{"compound": "ScPdSi", "system": "(11-20) film, about 11 Å thick (on the ordered crystal's own axes), with Ag for the outermost Pd", "method": "r2SCAN meta-GGA", "E_vac − EF [eV]": 4.44}
{"compound": "BaCaIrGa", "space_group": "#160", "system": "(11-20) facet, 6.5 Å thick", "method": "DFT (PBEsol)", "E_vac − EF [eV]": 2.81}
{"compound": "Zr2TiGa2", "space_group": "#127", "system": "(101) facet, 11.6 Å thick", "method": "HISS", "E_vac − EF [eV]": 3.61}
{"compound": "NiGe4", "space_group": "#125", "system": "(101) facet, 5.7 Å thick", "method": "r2SCAN meta-GGA", "E_vac − EF [eV]": 4.74}